[r2SCAN+rVV10 shifted to the HSE06 gap] C13H18N2O6 [P-1]: direct optical absorption onset E_onset at 1 μm⁻¹ = 4.06 eV, theoretical absorption threshold measured from the band-gap energy = 0.01 eV, direct optical absorption onset E_onset at 10 μm⁻¹ = 4.12 eV, α_dir(589 nm) = 0.00 per μm, ideal solar cell efficiency for a 0.5 μm thick absorber with direct absorption only = 0.0 %
[r2SCAN shifted to the HSE06 gap] tetragonal La₂GeMoO₈ [I-4]: direct optical absorption onset E_onset at 1 μm⁻¹ = 4.07 eV, theoretical absorption threshold measured from the band-gap energy = 0.15 eV, direct optical absorption onset E_onset at 10 μm⁻¹ = 4.15 eV, α_dir(589 nm) = 0.00 per μm, ideal solar cell efficiency for a 0.5 μm thick absorber with direct absorption only = 0.0 %
[r2SCAN shifted to the HSE06 gap] monoclinic LiTa₃O₈ [P2₁/c]: direct optical absorption onset E_onset at 1 μm⁻¹ = 5.40 eV, theoretical absorption threshold measured from the band-gap energy = 0.15 eV, direct optical absorption onset E_onset at 10 μm⁻¹ = 5.52 eV, α_dir(589 nm) = 0.00 per μm, ideal solar cell efficiency for a 0.5 μm thick absorber with direct absorption only = 0.0 %
[r2SCAN+U shifted to the HSE06 gap] triclinic Mn₂OF₂ [P1]: direct optical absorption onset E_onset at 1 μm⁻¹ = 3.55 eV, theoretical absorption threshold measured from the band-gap energy = 0.83 eV, direct optical absorption onset E_onset at 10 μm⁻¹ = 5.46 eV, α_dir(589 nm) = 0.00 per μm, ideal solar cell efficiency for a 0.5 μm thick absorber with direct absorption only = 1.6 %
[r2SCAN+rVV10 shifted to the HSE06 gap] CsPbYCl6 [P312]: direct optical absorption onset E_onset at 1 μm⁻¹ = 5.64 eV, theoretical absorption threshold measured from the band-gap energy = 0.08 eV, direct optical absorption onset E_onset at 10 μm⁻¹ = 5.69 eV, α_dir(589 nm) = 0.00 per μm, ideal solar cell efficiency for a 0.5 μm thick absorber with direct absorption only = 0.0 %
[r2SCAN+rVV10 shifted to the HSE06 gap] RbK2SbCl6 [R3]: direct optical absorption onset E_onset at 1 μm⁻¹ = 4.53 eV, theoretical absorption threshold measured from the band-gap energy = 0.00 eV, direct optical absorption onset E_onset at 10 μm⁻¹ = 4.58 eV, α_dir(589 nm) = 0.00 per μm, ideal solar cell efficiency for a 0.5 μm thick absorber with direct absorption only = 0.0 %
[r2SCAN+rVV10 shifted to the HSE06 gap] monoclinic KZnPS₄ [P2₁/m]: direct optical absorption onset E_onset at 1 μm⁻¹ = 3.84 eV, theoretical absorption threshold measured from the band-gap energy = 0.67 eV, direct optical absorption onset E_onset at 10 μm⁻¹ = 4.51 eV, α_dir(589 nm) = 0.00 per μm, ideal solar cell efficiency for a 0.5 μm thick absorber with direct absorption only = 0.6 %
[r2SCAN shifted to the HSE06 gap] orthorhombic Ca₂NpO₅ [Cmcm]: direct optical absorption onset E_onset at 1 μm⁻¹ = 3.99 eV, theoretical absorption threshold measured from the band-gap energy = 0.10 eV, direct optical absorption onset E_onset at 10 μm⁻¹ = 5.11 eV, α_dir(589 nm) = 0.00 per μm, ideal solar cell efficiency for a 0.5 μm thick absorber with direct absorption only = 0.0 %